First-principles data

Calculations on the Ni(111)/Ga2O3(11−20) (corundum structure) interface with r2SCAN+rVV10 (remark: this method failed a lab check: a work of adhesion's change between two substrates) yield an interfacial cleavage energy of 1.55 J m⁻², an adhesion work (no more than twice the surface energy of the metal) of 1.55 J m⁻² and a wetting angle of 112 °.

With r2SCAN+rVV10, we obtain for the Cu(111)/CaMoO4(112) (scheelite type) interface (remark: this method failed a lab check: a work of adhesion's change between two substrates) an interfacial cleavage energy of 0.76 J m⁻², an adhesion work (no more than twice the surface energy of the metal) of 0.76 J m⁻² and a wetting angle of 126 °.

Calculations on the rock-salt NaI(110)/orthorhombic Ca2Sn(100) interface with r2SCAN+rVV10 yield a work of separation (WoS) of 0.54 J m⁻², a shortest interatomic distance across the interface of 3.08 Å and an interface dipole potential of 0.44 eV.

With r2SCAN+rVV10, we obtain for the cubic ZrRh3(100)/orthorhombic NiGe(001) interface a work of separation (WoS) of 3.76 J m⁻², a shortest interatomic distance across the interface of 2.33 Å and a junction contact potential of 0.18 eV.

Calculations on the orthorhombic IrGe(101)/bcc V(111) interface with r2SCAN+rVV10 yield a work of separation (WoS) of 5.17 J m⁻², a shortest interatomic distance across the interface of 2.36 Å and a junction contact potential of 1.07 eV.

With r2SCAN+rVV10, we obtain for the rhombohedral Bi(0001)/rhombohedral TlBiTe2(0001) interface (remark: this method failed a lab check: work of separation) a work of separation (WoS) of 0.39 J m⁻².

Calculations on the hexagonal La(0001)/CsCl-type NdCd(110) interface with r2SCAN+rVV10 yield a work of separation (WoS) of 1.68 J m⁻², a shortest interatomic distance across the interface of 3.17 Å and a junction contact potential of -0.18 eV.

Calculations on the cubic SiC2N4(110)/cubic CuBr(110) interface with r2SCAN+rVV10 yield a work of separation (WoS) of 0.46 J m⁻², a shortest interatomic distance across the interface of 1.93 Å and an interface dipole potential of -0.71 eV.

Calculations on the orthorhombic ZrPtGe(001)/tetragonal NbP(101) interface with r2SCAN+rVV10 yield a work of separation (WoS) of 3.19 J m⁻², a shortest interatomic distance across the interface of 2.33 Å and a junction contact potential of 0.00 eV.

With r2SCAN+rVV10, we obtain for R-3m KHoS2(10-14) on I-42d CuAlTe2(110) a work of separation (WoS) of 0.44 J m⁻², a shortest interatomic distance across the interface of 2.31 Å and an interface dipole potential of -1.91 eV.

With r2SCAN+rVV10, we obtain for the hexagonal NaO(10-10)/cubic RbCaF3(110) interface a work of separation (WoS) of 1.47 J m⁻², a shortest interatomic distance across the interface of 2.07 Å and an interface dipole potential of -1.71 eV.

Calculations on Cmcm BaPd(010) on Pa-3 ZnSe2(100) with r2SCAN+rVV10 (remark: this method failed a lab check: work of separation) yield a work of separation (WoS) of 3.00 J m⁻².

With r2SCAN+rVV10, we obtain for the Bi(0001)/NiSi(111) (MnP type) interface an interfacial cleavage energy of 0.98 J m⁻², a wetting angle of 0 ° and a separation between the metal and substrate slabs of 2.10 Å.

Calculations on Ga(010) on VSi2(0001) (C40 structure) with r2SCAN+rVV10 yield an interfacial cleavage energy of 2.17 J m⁻², an adhesion work (no more than twice the surface energy of the metal) of 2.17 J m⁻² and a separation between the metal and substrate slabs of 2.12 Å.

Calculations on CoAl(110) on TiSi(110) (FeB structure) with r2SCAN+rVV10 yield an interfacial cleavage energy of 3.08 J m⁻², an adhesion work (no more than twice the surface energy of the metal) of 3.08 J m⁻², a wetting angle of 81 ° and a separation between the metal and substrate slabs of 1.88 Å.

With r2SCAN+rVV10, we obtain for P-4m2 CdZnTe2(001) [zincblende (100)] on Fm-3m MnO(100) a work of separation (WoS) of 0.76 J m⁻², a shortest interatomic distance across the interface of 2.01 Å and an interface dipole potential of 1.00 eV.